half-Heusler HfRhSb, neutral V_Rh defect, Rh-rich
functional: r²SCAN
formation energy: 3.58 eV